Simulation summary

According to PBEsol+D3(BJ), chalcopyrite LiInTe2 (I-42d) (+2.4% biaxial strain in the (110) plane, other dimensions held) has an energy relative to the unstrained cell of 6.773 meV/atom and a mean in-plane stress, positive in tension of 1.540 GPa.

According to MS2, cassiterite (tin(IV) oxide) (sheared by +4.5% between the [001] and [110] axes) has an energy relative to the unstrained cell of 7.352 meV/atom and a shear stress of 4.305 GPa.

According to r²SCAN+rVV10, silicon monophosphide (SiP) (P-3m1) (biaxially strained by +2% in the (0001) plane, cell otherwise fixed) has an energy relative to the unstrained cell of 10.81 meV/atom and a mean in-plane stress, positive in tension of 4.084 GPa.

According to r2SCAN meta-GGA, Y2CN2O2 (P63/mmc) (+2.25% uniaxial strain along [0001]) has an energy relative to the unstrained cell of 4.185 meV/atom and a uniaxial stress, positive in tension of 4.288 GPa.

According to Hartree-Fock, TaNbAsP (Pc) (+1% biaxial strain parallel to (010)) has an energy relative to the unstrained cell of 4.474 meV/atom and a mean in-plane stress, positive in tension of 4.117 GPa.

According to r²SCAN+D3(BJ), 3R-MoSe2 (R3m) (+1.5% uniaxial strain along [11-20]) has an energy relative to the unstrained cell of 2.243 meV/atom and a uniaxial stress, positive in tension of 2.410 GPa.

At the EAM (force field) level, Ti$_{2}$CuAl$_{3}$ (R-3m) (+0.75% biaxial strain parallel to (11-20)) (remark: doubtful: it relaxed to a cell whose proportions differ from the given one's by over 8%) shows an energy relative to the unstrained cell of 0.469 meV/atom and a mean in-plane stress, positive in tension of 0.621 GPa.

At the r2SCAN meta-GGA level, ScInAl2N4 (P2/m) (-1% biaxial strain in the (001) plane) shows an energy relative to the unstrained cell of 3.806 meV/atom and a mean in-plane stress, positive in tension of -5.801 GPa.

At the r2SCAN meta-GGA level, aluminum orthoniobate (AlNbO$_{4}$) (I-4m2) (+1% biaxial strain parallel to (001)) shows an energy relative to the unstrained cell of 2.326 meV/atom and a mean in-plane stress, positive in tension of 3.443 GPa.

According to r2SCAN meta-GGA, Cu$_{3}$TaS$_{2}$Te$_{2}$ (Cmm2) (uniaxial strain ∥ [010]: -1.5%) has an energy relative to the unstrained cell of 1.051 meV/atom and a uniaxial stress, positive in tension of -0.953 GPa.

According to DFT (PBEsol), tetragonal intermetallic KRb3Sr4Bi4 (I4mm) (+2.4% biaxial strain parallel to (001)) has an energy relative to the unstrained cell of 3.101 meV/atom and a mean in-plane stress, positive in tension of 0.429 GPa.

According to N12, niobium diarsenide (NbAs$_{2}$) (C2/m) (biaxially strained by +3% in the (100) plane, cell otherwise fixed) has an energy relative to the unstrained cell of 28.22 meV/atom and a mean in-plane stress, positive in tension of 8.607 GPa.

According to PET-MAD-S 1.6 (machine-learned potential), Be$_{2}$Hg$_{2}$ZnS$_{5}$ (I-4m2) (uniaxial strain ∥ [110]: -3.6%) has an energy relative to the unstrained cell of 4.441 meV/atom and a uniaxial stress, positive in tension of -1.959 GPa.

At the mBEEF level, α-germanium(II) telluride (R3m) (+0.5% biaxial strain parallel to (0001)) shows an energy relative to the unstrained cell of 0.788 meV/atom and a mean in-plane stress, positive in tension of 0.484 GPa.

According to GFN1-xTB (tight binding), Sn$_{2}$GeSi (P3m1) (+1.5% biaxial strain parallel to (11-20)) has an energy relative to the unstrained cell of 3.031 meV/atom and a mean in-plane stress, positive in tension of 1.168 GPa.

According to WC, zinc-blende ZnS (F-43m) (+3% uniaxial strain along [110]) has an energy relative to the unstrained cell of 4.803 meV/atom and a uniaxial stress, positive in tension of 2.568 GPa.